DFT results

Crystal	Space group	Case	Theory	Remark	Result
TiB2 (titanium diboride)	No. 191	diffusion of interstitial Os	PBEsol on r2SCAN geometries	not checked against measurements; may not be converged with the cell's size	formation energy of the highest transition state for Os migration, referenced to bulk Os 12.82 eV
HfB2	P6/mmm	Be migration by the interstitial mechanism	PBEsol on r2SCAN geometries	not checked against measurements; may not be converged with the cell's size	formation energy of the highest transition state for Be migration, referenced to bulk Be 7.70 eV